PAsO4 (Pnma, orthorhombic), (100) plane strained biaxially by -3%, remaining dimensions unchanged; r2SCAN+D3(BJ); ⟨dNN⟩: 1.570 angstrom; minimum first-shell coordination distance d_min of P: 1.479 angstrom; first-shell P bond distance (max.): 1.562 angstrom
As2SeTe2 (C2/m, monoclinic); PBE+D3(BJ); min. NN distance for Te: 2.654 angstrom
CoPtSi2 (P21); PET-OMat-S (machine-learned potential) (remark: without LO-TO splitting); top zone-centre optical mode: 341 cm⁻¹
GeSSe (P3m1, trigonal); rev-vdW-DF2; electronic density of states near the Fermi level (within about 0.2 eV): 0.230 states/eV per atom
ZrTa3Si4 (Pmm2); DFT (PBE); ΔHf: -0.30 eV per atom
HgZnS2 (Cm, monoclinic), +3% axial strain along [010] at fixed cross-section; DFT-LDA; orientationally averaged effective hole mass (harmonic average): 0.294 m_e; E(ε) − E(0): 5.958 meV/atom; σ (uniaxial, tension positive): 2.893 GPa
PdAuPb4 (I422, tetragonal), (001) biaxial strain, ε = -1.2%; DFT (PBEsol); electronic density of states near the Fermi level (within about 0.2 eV): 0.432 states/eV per atom
Bi5SbSeTe8, two-dimensional structure, -2% in-plane biaxial strain; DFT (PBEsol); EA: 4.24 eV
Pb2SnTiO6 (Pmm2, orthorhombic); DFT (r2SCAN); softest optical mode frequency at q = 0 (negative if unstable): -34.04 cm⁻¹
ZnAl2P2I2 (R3m, rhombohedral); DFT (r2SCAN) (remark: doubtful: it includes the strain energy of another functional's geometry); ΔHf: -0.29 eV per atom
Nb2SSe2Te (P3m1, trigonal), P3m1 ordering, 31% unlike pairs; SCAN; electronic density of states near the Fermi level (within about 0.4 eV): 0.723 states/eV per atom
In2PSb (P3m1); DFT (PBEsol); bulk modulus B: 51 GPa
La3Ga5MnO14 (P321, trigonal); PBE+U; magnetic moment: 0.13 μ_B/atom
HAlO2 (Cmc21), +0.8% biaxial strain in the (010) plane; PBE+D3(BJ) (remark: doubtful); orientationally averaged effective hole mass (harmonic average): 1.120 m_e
PtAsF, two-dimensional structure, uniaxial strain of +3% in the sheet plane, transverse to the shortest primitive vector; DFT-LDA (remark: doubtful); E_vac − E_VBM: 6.32 eV
MoTe2, sheet; PET-OMat-S (machine-learned potential); mean 2D Young's modulus: 73.26 N/m